Simulation summary

monoclinic Hf2ZrFeIr2Al3 in Cm was studied in r2SCAN meta-GGA, where its first-neighbor distance r(Fe–Al) equals 2.45 Å, its first-neighbor distance r(Ir–Al) equals 2.68 Å, its first-neighbor distance r(Hf–Ir) equals 2.75 Å and its first-neighbor distance r(Zr–Ir) equals 2.78 Å.

monoclinic Y6AsTe2Se3 in C2/m was studied in r2SCAN+rVV10, where its first-neighbor distance r(Y–As) equals 2.83 Å, its first-neighbor distance r(Y–Se) equals 2.83 Å and its first-neighbor distance r(Y–Te) equals 3.08 Å.

orthorhombic Ca2NiIrZn in Imm2 was studied in r2SCAN meta-GGA, where its first-neighbor distance r(Ni–Ir) equals 2.46 Å, its first-neighbor distance r(Ni–Zn) equals 2.52 Å and its first-neighbor distance r(Ca–Ir) equals 2.97 Å.

Within r2SCAN meta-GGA, hexagonal TiRhGa in P63/mmc is found to have a first-neighbor distance r(Rh–Ga) of 2.52 Å and a shortest Ti–Ti distance of 2.64 Å.

hexagonal Ce2Co5B2 in P63/mmc was studied in r2SCAN meta-GGA, where its first-neighbor distance r(Co–B) equals 2.00 Å, its shortest Co–Co distance equals 2.48 Å and its first-neighbor distance r(Ce–Co) equals 2.84 Å.

orthorhombic MnInZrSe3 in Cmcm was studied in r2SCAN meta-GGA, where its first-neighbor distance r(Mn–Se) equals 2.47 Å, its first-neighbor distance r(Zr–Se) equals 2.75 Å and its first-neighbor distance r(In–Se) equals 3.25 Å.

FeCo4 in I4/mmm was studied in r2SCAN meta-GGA, where its shortest Co–Co distance equals 2.41 Å and its first-neighbor distance r(Fe–Co) equals 2.44 Å.

monoclinic Rb4AuHBr2 in P2/m was studied in r2SCAN+rVV10, where its first-neighbor distance r(Rb–H) equals 3.21 Å, its first-neighbor distance r(Rb–Br) equals 3.34 Å and its first-neighbor distance r(Rb–Au) equals 3.36 Å.

rhombohedral V(OH)Cl in R3m was studied in r2SCAN+U+rVV10, where its first-neighbor distance r(O–H) equals 0.97 Å, its first-neighbor distance r(V–O) equals 2.16 Å and its first-neighbor distance r(V–Cl) equals 2.50 Å.

Within r2SCAN meta-GGA, Th2BeSiC in P21/m is found to have a first-neighbor distance r(Be–C) of 1.73 Å, a first-neighbor distance r(Be–Si) of 2.30 Å and a first-neighbor distance r(Th–C) of 2.44 Å.

Within r2SCAN meta-GGA, tetragonal FeCo2PtN in P4/mmm is found to have a first-neighbor distance r(Co–N) of 1.88 Å, a first-neighbor distance r(Fe–N) of 1.95 Å and a first-neighbor distance r(Fe–Pt) of 2.66 Å.

orthorhombic Ba3Sr3Ag2Zn in Amm2 was studied in r2SCAN meta-GGA, where its first-neighbor distance r(Ba–Ag) equals 3.36 Å, its first-neighbor distance r(Ba–Zn) equals 3.44 Å, its first-neighbor distance r(Sr–Zn) equals 3.54 Å and its first-neighbor distance r(Sr–Ag) equals 3.58 Å.

Within r2SCAN meta-GGA, rhombohedral Rb2CePd3F12 in R-3m is found to have a first-neighbor distance r(Pd–F) of 1.98 Å, a first-neighbor distance r(Ce–F) of 2.15 Å and a first-neighbor distance r(Rb–F) of 2.98 Å.

Within r2SCAN+rVV10, orthorhombic Ra2ZnSb2 in Ibam is found to have a first-neighbor distance r(Zn–Sb) of 2.78 Å and a first-neighbor distance r(Ra–Zn) of 3.47 Å.

triclinic Fr2S2O7 in P-1 was studied in r2SCAN meta-GGA, where its first-neighbor distance r(S–O) equals 1.44 Å and its first-neighbor distance r(Fr–O) equals 3.16 Å.

Within r2SCAN meta-GGA, Ca3Mg5 in Cmmm is found to have a shortest Mg–Mg distance of 3.27 Å and a first-neighbor distance r(Ca–Mg) of 3.29 Å.

Within r2SCAN+rVV10, rhombohedral Bi8S9 in R-3m is found to have a first-neighbor distance r(Bi–S) of 2.73 Å and a shortest Bi–Bi distance of 3.00 Å.

Within r2SCAN meta-GGA, tetragonal Na2BaPbO4 in I-42m is found to have a first-neighbor distance r(Pb–O) of 2.08 Å, a first-neighbor distance r(Na–O) of 2.27 Å and a first-neighbor distance r(Ba–O) of 2.73 Å.

LiVTeO6 in P-31c was studied in r2SCAN meta-GGA, where its first-neighbor distance r(V–O) equals 1.88 Å, its first-neighbor distance r(Te–O) equals 1.93 Å and its first-neighbor distance r(Li–O) equals 2.27 Å.

Ce3NbO7 in Cmcm was studied in r2SCAN+U, where its first-neighbor distance r(Nb–O) equals 1.99 Å and its first-neighbor distance r(Ce–O) equals 2.30 Å.

trigonal CaY3Pt8 in P3m1 was studied in r2SCAN meta-GGA, where its shortest Pt–Pt distance equals 2.67 Å, its first-neighbor distance r(Y–Pt) equals 3.12 Å and its first-neighbor distance r(Ca–Pt) equals 3.16 Å.

Within r2SCAN meta-GGA, trigonal Ac3Mg2TaO9 in P-3m1 is found to have a first-neighbor distance r(Ta–O) of 1.97 Å, a first-neighbor distance r(Mg–O) of 2.02 Å and a first-neighbor distance r(Ac–O) of 2.62 Å.

orthorhombic La3Rh3Zn in Cmcm was studied in r2SCAN meta-GGA, where its first-neighbor distance r(Rh–Zn) equals 2.57 Å and its first-neighbor distance r(La–Rh) equals 2.88 Å.

Within r2SCAN meta-GGA, orthorhombic La2Au3Zn5 in Ibam is found to have a shortest Zn–Zn distance of 2.54 Å, a first-neighbor distance r(Au–Zn) of 2.57 Å and a first-neighbor distance r(La–Au) of 3.26 Å.